[TPSS] TiMoS4 (P-6m2), As substituting for S (next to 3 Mo), 1 in 16: density of states within about 0.4 eV of the Fermi level = 0.408 states/eV per atom
[optB88-vdW] Hf3CN2 (P21/m): density of states within about 0.4 eV of the Fermi level = 0.254 states/eV per atom
[DFT (LDA)] NbWS4 (P-6m2), Sb substituting for S (next to 3 W), 1 in 16: density of states within about 0.4 eV of the Fermi level = 0.487 states/eV per atom
[r2SCAN+SOC] HfTaCN (P1): density of states within about 0.4 eV of the Fermi level = 0.235 states/eV per atom
[DFT-PBEsol] AgCuIn4 (I422), neutral missing Cu atom, 24-atom cell: density of states within about 0.4 eV of the Fermi level = 0.411 states/eV per atom
[DFT (LDA)] hcp Sr (P63/mmc): density of states within about 0.4 eV of the Fermi level = 1.078 states/eV per atom
[DFT-PBE] Nb4Zn2AgAl6Si3 (Pmm2): density of states within about 0.4 eV of the Fermi level = 0.368 states/eV per atom
[optB86b-vdW] PtNiCuAl3 (R3m), Fe replacing Ni, 1 in 4: density of states within about 0.4 eV of the Fermi level = 0.550 states/eV per atom, spin polarisation near the Fermi level = -17.74 %, net spin moment of the cell = 3.159 μB, largest spin moment on one atom = 2.791 μB